[HSE06 on r2SCAN geometries] amorphous-phase Ga2O3, O atom (bonded to 3 Ga; 2.66 Å from the defect) at an O vacancy holding two H (charge 0; as two H on metals; the missing O was bonded to 3 Ga; nearest metals Ga at 1.7 Å, Ga at 1.9 Å, Ga at 2.1 Å, Ga at 2.9 Å and Ga at 3.2 Å) (remark: such values missed their lab check; a learned potential made the glass): NQCC C_Q for ¹⁷O = 4.01 MHz
[HISS] Ga vacancy near the interface of Al2O3 on GaN(0001), 1.6 Å into the GaN from interface 2, the N face, (000-1), of GaN against Al2O3, at a site bonded to 4 N, Fermi level at the VBM of GaN, against α-Ga (remark: one site in one model; a hybrid's energy for a metal is a doubtful reference; not checked against measurements): ΔHf (q = 0) = 7.49 eV, ΔHf (q = -1) = 9.26 eV, ΔHf (q = -2) = 11.70 eV
[r2SCAN meta-GGA] diamond-cubic Ge (No. 227), complex formed by a H interstitial defect and Sb at a substitutional site (H_i–Sb_Ge), at the measured lattice, charge 0, C3v symmetry, local vibrational mode: the highest of 2, mainly a stretch of Ge-H (remark: the cell may be too small): fraction of the mode's kinetic energy localized on the defect's H atom = 0.99, tilt of the defect H atom's oscillation direction away from ⟨111⟩ = 0 °
[RPBE on rescaled r2SCAN geometries] Ir (No. 225), freestanding 1.78 nm (111) film, 8 monolayers, 300 K, transport along [10-1] (remark: not checked against measurements): ballistic conductance per unit width = 39.2 G₀/nm, area-specific ballistic conductance G_bal/A = 1.69 ×10¹⁵ S/m², Sharvin conductance per unit area relative to the bulk value = 0.849, ratio of electrical conductivity to that of the bulk for a common constant relaxation time = 0.711
[HSE06 on r2SCAN geometries] amorphous InGaZnO4 (cooled at 3 K/ps), O atom (bonded to 1 In, 2 Ga and 1 Zn at 1.88 to 2.45 Å), defect-free, quenched sample 1 (remark: such values missed their lab check; a learned potential made the glass): NQCC C_Q for ¹⁷O = -5.19 MHz
[harmonic transition-state theory on RPBE//rev-vdW-DF2] the reaction Si3H8* + Br* → SiH3SiH2SiH2* + HBr* on Si-terminated TaSi2(10-12): log10 of the forward rate constant in site⁻¹ s⁻¹ at 200 °C and unit coverages = -0.7, log10 of the forward rate constant in site⁻¹ s⁻¹ at 300 °C and unit coverages = 1.9, log10 of the forward rate constant in site⁻¹ s⁻¹ at 400 °C and unit coverages = 3.8, log10(k_rev/s⁻¹) at 300 °C, per site at unit coverages = 6.6
[harmonic transition-state theory on rev-vdW-DF2] the reaction Ru(tmm)(CO)3* → Ru(CO)3* + tmm* on Ru(0001) precovered with 7.5 H per nm², 1.59 nm² cell, tmm: trimethylenemethane (remark: this method missed its lab check on clean surfaces' barriers; an adsorbed state may be short-lived; DFT didn't follow the whole path; may be too fast, as any rise to the separated fragments isn't counted): log10 of the forward rate constant in s⁻¹ at 200 °C = 8.4, log10 of the forward rate constant in s⁻¹ at 300 °C = 9.1, log10 of the forward rate constant in s⁻¹ at 400 °C = 9.6
[DFT (PBEsol)] Cu_5 cluster on the clean wurtzite ZnO(10-10) surface, lowest-energy structure found, unreacted with the surface (remark: the same calculation in r2SCAN+rVV10 missed its lab check): energy gain per atom on clustering of isolated adatoms (positive if clustering is favourable) = 0.99 eV, E_detach (one atom to an isolated adatom) = 1.30 eV, energy per metal atom referenced to the bulk phase of the metal = 1.16 eV, cluster binding energy per atom with respect to atoms in vacuum (> 0 if bound) = 2.91 eV, energy to split into supported clusters of 3 and 2 atoms = 1.19 eV
[PBEsol ΔSCF on r2SCAN+rVV10 geometries] F-terminated m-HfO2(-111) (18.3 F nm⁻²), Cl atom (bonded to Si, and to Hf of the surface) of intact adsorbed SiMe3Cl, adsorbate coverage of 0.76 per nm² (remark: not checked against measurements; the surface is metastable, as it has a lower form; a bond of the surface opens): ΔEB(Cl 2p3/2) vs. Si-bound Cl in SiMe3Cl(g) = 1.34 eV
[ωB97X-D3(BJ)] gaseous SnH3(NMe2)⁺, doublet, cation of: (dimethylamido)trihydridotin: Sn–H distance (center to ligand) = 1.686 Å, tin–nitrogen distance = 2.168 Å, narrowest H–Sn–H angle = 116 °, widest angle at tin between two Sn–H bonds = 118 °, angle between the Sn–H and Sn–N bonds = 100 °
[PBE0-D3(BJ)//ωB97X-D3(BJ)] gaseous TaMe⁻, quartet, anion of: methyltantalum (remark: the doublet is spin-contaminated, so the true gap may differ much): electronic energy difference E(doublet) − E(quartet) = 0.51 eV
[DD-RSH-CAM] rhombohedral YOF (No. 166), S at the O position (SO) (remark: the carriers may be the host's own; a charge may not be stable; the host's gap may be too wide): (−2/−3) level relative to the valence band maximum = 7.72 eV, (−2/−3) level's depth below the conduction band minimum = 0.80 eV, (−3/−4) level relative to the valence band maximum = 7.96 eV, (−3/−4) level's depth below the conduction band minimum = 0.57 eV
[PBEsol ΔSCF on r2SCAN+rVV10 geometries] SiO2 (amorphous, 4.1 surface OH per nm²), N atom (in C7H11NZr; bonded to 2 C and Zr; accepting an H bond from O) of the adsorbed product of the step O-H* + O-Zr(C5H5)(NMe2)2* → (O)2Zr(C5H5)(NMe2)* + HNMe2 (earlier: ZrCp(NMe2)3 binds at O-H and loses NMe2 as HNMe2), adsorbate coverage of 0.69 per nm² (remark: its lab check passed, but had no case like this; one small patch, and a learned potential made the glass; the surface is metastable, as it has a lower form; the product may have lower forms): N 1s XPS binding energy referred to the vacuum level of the surface before adsorption and calibrated to a single measured peak = 404.01 eV
[PBEsol ΔSCF on HSE06 geometries] SiO2 on unstrained Si0.5Ge0.5(001), mean line of the regular Si atoms inside the amorphous SiO2 in a stack (remark: one small model of the interface; the alloy is an ordered stand-in; includes this model's interface dipole): Si 2p CEBE relative to Ev of Si0.5Ge0.5, calibrated using a single measured line = 103.89 eV
[PBE0-D3(BJ)//ωB97X-D3(BJ)] gaseous SnH2(OMe2), name: (dimethyl ether)dihydridotin (remark: not checked against measurements): IP_vert = 7.79 eV, IE_ad = 7.25 eV, electron affinity (adiabatic, anion in loosely held pieces) = 0.83 eV, VDE of the anionic complex of weakly interacting fragments = 1.42 eV
[optB88-vdW//rev-vdW-DF2] reaction Co(C2H5)Cl* + H* → CoCl* + C2H6* on the Co(0001) surface (remark: this method puts whole depositions too far uphill): energy of reaction with all species adsorbed separately = 0.07 eV